Computed values

crystal  system  method  remark  O 1s core-electron binding energy (CEBE) from the adsorbate-free substrate's vacuum level on a scale anchored to one measured line [eV]  O 1s relative binding energy (substrate line set to zero) [eV]  O 1s core-level shift excluding final-state screening, relative to the same line of the substrate [eV]  core-hole screening contribution to the O 1s BE shift relative to the substrate signal [eV]
a-InGaZnO<sub>4</sub> (6.9 OH/nm²)  surface O atom (bonded to H and In, and to Zr of the adsorbate; donating an H bond to O; level with the adsorbate-free surface's top heavy atom) beside the adsorbed product of the step O-ZrCl3* + H2O → O-ZrCl2(OH)* + HCl (earlier: ZrCl4 binds at O-H and loses Cl as HCl), θ = 0.86 nm⁻²  r2SCAN ΔSCF on r2SCAN+rVV10 geometries  its lab check passed, but had no case like this; one small patch, and a learned potential made the glass; the surface is metastable, as it has a lower form; the product may have lower forms  535.38  0.83  -0.08  0.91